According to DFT (r2SCAN), Ba3 Mo3 O20 Rb2 Re2 (space group #88) has an elongation of the Wulff shape of 1, a flatness of the equilibrium crystal shape of 2.37, a percentage area of the main crystallographic form in the equilibrium habit of 48 %, a ⟨γ⟩_Wulff of 0.30 J m⁻², an E<sub>f</sub> of a 5 nm nanoparticle of -2.419 eV per atom and a Wulff crystal sphericity of 0.82.
At the r²SCAN+rVV10 level, BaAg8S5 (space group P21/m) (remark: with most of the surface rearranged) shows an elongation of the Wulff shape of 1.07, a flatness of the equilibrium crystal shape of 1.02, a percentage area of the main crystallographic form in the equilibrium habit of 28 %, a ⟨γ⟩_Wulff of 0.61 J m⁻², an E<sub>f</sub> of a 5 nm nanoparticle of -0.371 eV per atom and a Wulff crystal sphericity of 0.94.
At the DFT (r2SCAN) level, Sc2ZnS (space group Cmcm) shows an elongation of the Wulff shape of 1.01, a flatness of the equilibrium crystal shape of 1.36, a percentage area of the main crystallographic form in the equilibrium habit of 51 %, a ⟨γ⟩_Wulff of 0.89 J m⁻², an E<sub>f</sub> of a 5 nm nanoparticle of -1.098 eV per atom and a Wulff crystal sphericity of 0.84.
At the DFT (r2SCAN) level, B2 Ge1 Mn5 (space group #140) shows an elongation of the Wulff shape of 1, a flatness of the equilibrium crystal shape of 1.16, a percentage area of the main crystallographic form in the equilibrium habit of 37 %, a ⟨γ⟩_Wulff of 1.89 J m⁻², an E<sub>f</sub> of a 5 nm nanoparticle of -0.098 eV per atom and a Wulff crystal sphericity of 0.96.
At the DFT (r2SCAN) level, Ge1 Sc4 Se2 (space group #63) shows an elongation of the Wulff shape of 1.04, a flatness of the equilibrium crystal shape of 1.15, a percentage area of the main crystallographic form in the equilibrium habit of 38 %, a ⟨γ⟩_Wulff of 0.82 J m⁻², an E<sub>f</sub> of a 5 nm nanoparticle of -1.174 eV per atom and a Wulff crystal sphericity of 0.90.
At the r²SCAN+rVV10 level, chalcopyrite CuInS<sub>2</sub> (space group #122) shows an elongation of the Wulff shape of 1.19, a flatness of the equilibrium crystal shape of 1, a percentage area of the main crystallographic form in the equilibrium habit of 40 %, a ⟨γ⟩_Wulff of 0.69 J m⁻², an E<sub>f</sub> of a 5 nm nanoparticle of -0.517 eV per atom and a Wulff crystal sphericity of 0.93.
According to DFT (r2SCAN), Gd4 O4 Se4 Ti1 (space group #12) has an elongation of the Wulff shape of 1.1, a flatness of the equilibrium crystal shape of 1.62, a percentage area of the main crystallographic form in the equilibrium habit of 33 %, a ⟨γ⟩_Wulff of 0.67 J m⁻², an E<sub>f</sub> of a 5 nm nanoparticle of -2.781 eV per atom and a Wulff crystal sphericity of 0.87.
According to DFT (r2SCAN), Co1 Ru3 (space group #187) has an elongation of the Wulff shape of 1, a flatness of the equilibrium crystal shape of 1.07, a percentage area of the main crystallographic form in the equilibrium habit of 33 %, a ⟨γ⟩_Wulff of 2.75 J m⁻², an E<sub>f</sub> of a 5 nm nanoparticle of 0.388 eV per atom and a Wulff crystal sphericity of 0.95.
At the r²SCAN+rVV10 level, La4 O1 Zn2 (space group #139) (remark: with most of the surface rearranged) shows an elongation of the Wulff shape of 1, a flatness of the equilibrium crystal shape of 1.09, a ⟨γ⟩_Wulff of 1.02 J m⁻², an E<sub>f</sub> of a 5 nm nanoparticle of -0.832 eV per atom and a Wulff crystal sphericity of 0.97.
At the DFT (r2SCAN) level, Sc4SbSe2 (space group Cmcm) shows an elongation of the Wulff shape of 1.24, a flatness of the equilibrium crystal shape of 1.01, a percentage area of the main crystallographic form in the equilibrium habit of 60 %, a ⟨γ⟩_Wulff of 0.74 J m⁻² and an E<sub>f</sub> of a 5 nm nanoparticle of -1.229 eV per atom.
At the DFT (r2SCAN) level, K1 Sc17 Se25 (space group #1) shows an elongation of the Wulff shape of 1.08, a flatness of the equilibrium crystal shape of 1.05, a percentage area of the main crystallographic form in the equilibrium habit of 21 %, a ⟨γ⟩_Wulff of 0.48 J m⁻², an E<sub>f</sub> of a 5 nm nanoparticle of -1.810 eV per atom and a Wulff crystal sphericity of 0.88.
At the DFT (r2SCAN) level, Mn2 O4 Se1 Sr2 (space group #62) shows an elongation of the Wulff shape of 1.02, a flatness of the equilibrium crystal shape of 1.36, a percentage area of the main crystallographic form in the equilibrium habit of 60 %, a ⟨γ⟩_Wulff of 0.77 J m⁻², an E<sub>f</sub> of a 5 nm nanoparticle of -2.345 eV per atom and a Wulff crystal sphericity of 0.90.
At the DFT (r2SCAN) level, Bi1 C6 Hf8 Hg1 Zn2 (space group #25) (remark: with most of the surface rearranged) shows an elongation of the Wulff shape of 1.06, a flatness of the equilibrium crystal shape of 5.85, a percentage area of the main crystallographic form in the equilibrium habit of 76 %, a ⟨γ⟩_Wulff of 0.67 J m⁻², an E<sub>f</sub> of a 5 nm nanoparticle of -0.655 eV per atom and a Wulff crystal sphericity of 0.56.
According to DFT (r2SCAN), Sb1 Si2 Te1 Zr2 (space group #129) has an elongation of the Wulff shape of 1, a flatness of the equilibrium crystal shape of 13.87, a percentage area of the main crystallographic form in the equilibrium habit of 88 %, a ⟨γ⟩_Wulff of 0.20 J m⁻² and a Wulff crystal sphericity of 0.37.
At the DFT (r2SCAN) level, Hf5PbSnB8 (space group P-6m2) shows an elongation of the Wulff shape of 1, a flatness of the equilibrium crystal shape of 8.69, a percentage area of the main crystallographic form in the equilibrium habit of 83 %, a ⟨γ⟩_Wulff of 0.72 J m⁻² and a Wulff crystal sphericity of 0.47.
According to DFT (r2SCAN), As17 Co2 Zr16 (space group #166) (remark: with most of the surface rearranged) has an elongation of the Wulff shape of 1.34, a flatness of the equilibrium crystal shape of 1, a percentage area of the main crystallographic form in the equilibrium habit of 47 %, a ⟨γ⟩_Wulff of 1.36 J m⁻², an E<sub>f</sub> of a 5 nm nanoparticle of -1.008 eV per atom and a Wulff crystal sphericity of 0.93.
At the r²SCAN+rVV10 level, β-Sn shows an elongation of the Wulff shape of 1, a flatness of the equilibrium crystal shape of 1.09, a ⟨γ⟩_Wulff of 0.67 J m⁻², an E<sub>f</sub> of a 5 nm nanoparticle of 0.211 eV per atom and a Wulff crystal sphericity of 0.98. Experiment gives it a mean surface energy of 0.68 J/m² (polycrystal).
At the r²SCAN+rVV10 level, As1 Cs1 S5 Se1 (space group #11) shows an elongation of the Wulff shape of 1.12, a flatness of the equilibrium crystal shape of 1.31, a percentage area of the main crystallographic form in the equilibrium habit of 21 %, a ⟨γ⟩_Wulff of 0.16 J m⁻², an E<sub>f</sub> of a 5 nm nanoparticle of -0.345 eV per atom and a Wulff crystal sphericity of 0.91.
At the r²SCAN+rVV10 level, Te5 Tl1 Zr4 (space group #156) shows an elongation of the Wulff shape of 1, a flatness of the equilibrium crystal shape of 2.24, a percentage area of the main crystallographic form in the equilibrium habit of 53 %, a ⟨γ⟩_Wulff of 0.67 J m⁻², an E<sub>f</sub> of a 5 nm nanoparticle of -0.792 eV per atom and a Wulff crystal sphericity of 0.81.
At the r²SCAN+U level, Ge1 Ni4 O6 (space group #12) shows an elongation of the Wulff shape of 1.26, a flatness of the equilibrium crystal shape of 1.01, a percentage area of the main crystallographic form in the equilibrium habit of 62 %, a ⟨γ⟩_Wulff of 1.09 J m⁻², an E<sub>f</sub> of a 5 nm nanoparticle of -1.294 eV per atom and a Wulff crystal sphericity of 0.85.
At the r²SCAN+rVV10 level, AgSb2Te3Cl (space group P21/m) shows an elongation of the Wulff shape of 1.04, a flatness of the equilibrium crystal shape of 1.29, a percentage area of the main crystallographic form in the equilibrium habit of 28 %, a ⟨γ⟩_Wulff of 0.33 J m⁻², an E<sub>f</sub> of a 5 nm nanoparticle of -0.197 eV per atom and a Wulff crystal sphericity of 0.91.
According to DFT (r2SCAN), Cs1 Sb3 Si27 (space group #51) has an elongation of the Wulff shape of 1.05, a flatness of the equilibrium crystal shape of 6.46, a percentage area of the main crystallographic form in the equilibrium habit of 78 %, a ⟨γ⟩_Wulff of 0.41 J m⁻², an E<sub>f</sub> of a 5 nm nanoparticle of 0.107 eV per atom and a Wulff crystal sphericity of 0.54.
At the DFT (r2SCAN) level, S9 Sc8 Se3 Tl1 (space group #8) shows an elongation of the Wulff shape of 1, a flatness of the equilibrium crystal shape of 5.02, a percentage area of the main crystallographic form in the equilibrium habit of 71 %, a ⟨γ⟩_Wulff of 0.24 J m⁻², an E<sub>f</sub> of a 5 nm nanoparticle of -1.947 eV per atom and a Wulff crystal sphericity of 0.61.
According to DFT (r2SCAN), Bi8 Cs1 Nb16 Ta28 (space group #38) has an elongation of the Wulff shape of 1, a flatness of the equilibrium crystal shape of 12.70, a percentage area of the main crystallographic form in the equilibrium habit of 88 %, a ⟨γ⟩_Wulff of 0.33 J m⁻² and a Wulff crystal sphericity of 0.38.
According to DFT (r2SCAN), Ti4Cu2O (space group Fd-3m) has an elongation of the Wulff shape of 1, a flatness of the equilibrium crystal shape of 1, a ⟨γ⟩_Wulff of 2.17 J m⁻², an E<sub>f</sub> of a 5 nm nanoparticle of -0.752 eV per atom and a Wulff crystal sphericity of 0.98.
According to DFT (r2SCAN), Sc<sub>5</sub>Ti<sub>2</sub>B<sub>8</sub>C<sub>2</sub>H<sub>2</sub> (space group #160) has an elongation of the Wulff shape of 1, a flatness of the equilibrium crystal shape of 4.1, a percentage area of the main crystallographic form in the equilibrium habit of 67 %, a ⟨γ⟩_Wulff of 1.20 J m⁻², an E<sub>f</sub> of a 5 nm nanoparticle of -0.741 eV per atom and a Wulff crystal sphericity of 0.66.
According to r²SCAN+rVV10, B5 Mg1 Na1 Tb1 Zr2 (space group #147) has an elongation of the Wulff shape of 1, a flatness of the equilibrium crystal shape of 6.89, a percentage area of the main crystallographic form in the equilibrium habit of 79 %, a ⟨γ⟩_Wulff of 0.61 J m⁻², an E<sub>f</sub> of a 5 nm nanoparticle of -0.590 eV per atom and a Wulff crystal sphericity of 0.52.
At the r²SCAN+rVV10 level, Cs1 In4 Na3 Te8 (space group #49) shows an elongation of the Wulff shape of 1.73, a flatness of the equilibrium crystal shape of 1.11, a percentage area of the main crystallographic form in the equilibrium habit of 26 %, a ⟨γ⟩_Wulff of 0.33 J m⁻², an E<sub>f</sub> of a 5 nm nanoparticle of -0.679 eV per atom and a Wulff crystal sphericity of 0.90.
At the r²SCAN+rVV10 level, Fe1 N2 Sr1 (space group #2) shows an elongation of the Wulff shape of 1.1, a flatness of the equilibrium crystal shape of 1.08, a percentage area of the main crystallographic form in the equilibrium habit of 21 %, a ⟨γ⟩_Wulff of 1.05 J m⁻², an E<sub>f</sub> of a 5 nm nanoparticle of -0.500 eV per atom and a Wulff crystal sphericity of 0.93.
At the DFT (r2SCAN) level, C9 Hf3 Sb1 Tl1 Zr7 (space group #156) shows an elongation of the Wulff shape of 1, a flatness of the equilibrium crystal shape of 19.42, a percentage area of the main crystallographic form in the equilibrium habit of 91 % and a ⟨γ⟩_Wulff of 0.40 J m⁻².
According to DFT (r2SCAN), HfZrC2 (space group P4/mmm) has an elongation of the Wulff shape of 1.01, a flatness of the equilibrium crystal shape of 1, a ⟨γ⟩_Wulff of 1.79 J m⁻², an E<sub>f</sub> of a 5 nm nanoparticle of -0.832 eV per atom and a Wulff crystal sphericity of 0.81.
At the r²SCAN+rVV10 level, Ba3 O5 Si1 (space group #140) shows an elongation of the Wulff shape of 1.08, a flatness of the equilibrium crystal shape of 1, a percentage area of the main crystallographic form in the equilibrium habit of 49 %, a ⟨γ⟩_Wulff of 0.97 J m⁻², an E<sub>f</sub> of a 5 nm nanoparticle of -3.101 eV per atom and a Wulff crystal sphericity of 0.93.